DFT results

Formula, Symmetry, Case, Theory, Remark, Result
trigonal HfTiS4, "P-3m1, no. 164", +2% biaxial strain in the (0001) plane, optB88-vdW, -, "computed direct gap E_g,dir 0.319 eV"
cubic TbAg2Ga, "Fm-3m, no. 225", -2.4% uniaxial strain along [001], PBEsol, -, average DOS within approximately ±0.2 eV of the Fermi level 1.991 states/eV per atom; ⟨v_F⟩ 1.287 10⁵ m/s; spin polarization near E_F -82.53 %; largest local spin magnetic moment μ_spin 5.761 Bohr magnetons; elastic strain energy 1.000 meV atom⁻¹; stress along the uniaxial loading direction (positive for tension) -0.679 GPa
tetragonal Pb2CuO2Cl2, "I4/mmm, no. 139", -, TPSS, -, average DOS within approximately ±0.2 eV of the Fermi level 0.144 states/eV per atom
RbK2Mn2F7, I4/mmm, "+1.5% biaxial strain in the (001) plane, other dimensions held", vdW-DF, not the ground state, total magnetic moment per atom 0.83 μ_B/atom
ScSn3Ge4, Pm-3m, -, PBE, without LO-TO splitting, maximum zone-center phonon frequency (no LO-TO splitting) 201 cm-1
orthorhombic Li8SiGeO8, "Amm2, no. 38", +1% uniaxial strain along [010], PET-MAD-S 1.6 (machine-learned potential), -, elastic strain energy 0.429 meV atom⁻¹; stress along the uniaxial loading direction (positive for tension) 1.463 GPa
monoclinic MgCd2MnS4, "Pm, no. 6", -, r2SCAN, -, computed E_g 1.66 eV
TaSnTe4, -, ultrathin sheet, PBEsol, -, avg. NN distance r_NN 2.833 angstrom; out-of-plane distance between the outermost atoms 4.010 angstrom; cell parameter a 3.723 angstrom; lattice parameter b 13.85 angstrom; mean bond length between the Te site and its 3 nearest neighbours 2.864 angstrom